First-principles data

Nb7WCo16 [P-43m, no. 215] by HISS => mean density of states in a window of roughly ±0.4 eV centred on E_F 0.677 states/eV per atom
rock-salt indium nitride [Fm-3m, no. 225], indium-site selenium (Se_In), 1 out of 16 by DFT (PBEsol) => mean density of states in a window of roughly ±0.4 eV centred on E_F 0.094 states/eV per atom
Mo2C [P-31m] by hybrid DFT (HSE06) => mean density of states in a window of roughly ±0.4 eV centred on E_F 0.497 states/eV per atom
Sc3Ni7B2 [C2/m, no. 12] by rMS-RPBEl => mean density of states in a window of roughly ±0.4 eV centred on E_F 0.544 states/eV per atom
Sc3GaN [Pm-3m], neutral Ga-on-N antisite, 35-atom cell by hybrid DFT (HSE06) => mean density of states in a window of roughly ±0.4 eV centred on E_F 0.309 states/eV per atom
Zr2Si (dizirconium silicide) [I4/mcm, no. 140], zirconium-site antimony (Sb_Zr), 1 out of 16 by AM05 => mean density of states in a window of roughly ±0.4 eV centred on E_F 0.550 states/eV per atom
La3GaO [C2/m], neutral O vacancy, 30-atom cell by HISS => mean density of states in a window of roughly ±0.4 eV centred on E_F 0.697 states/eV per atom
TiIrPt2 [P4/mmm, no. 123], neutral titanium on the platinum site (Ti_Pt), supercell of 32 atoms by DFT (PBEsol) => mean density of states in a window of roughly ±0.4 eV centred on E_F 0.533 states/eV per atom
RbTi5Se8 [C2/m, no. 12], neutral vacancy on the titanium sublattice (V_Ti) (site 3 of 3), supercell of 28 atoms by DFT (r2SCAN) => mean density of states in a window of roughly ±0.4 eV centred on E_F 0.581 states/eV per atom
C15 HfFe2 [Fd-3m], Ta substituting for Hf, 25% Ta by hybrid DFT (HSE06) => mean density of states in a window of roughly ±0.4 eV centred on E_F 0.334 states/eV per atom, spin polarisation near the Fermi level 51.38 %, total spin moment per cell 17.02 μ_B, maximum site-projected spin moment 3.001 μ_B
L11 PtCu by hybrid DFT (HSE06) => mean density of states in a window of roughly ±0.4 eV centred on E_F 0.342 states/eV per atom
PdTeI2, two-dimensional crystal by DFT (PBEsol) => mean density of states in a window of roughly ±0.4 eV centred on E_F 0.175 states/eV per atom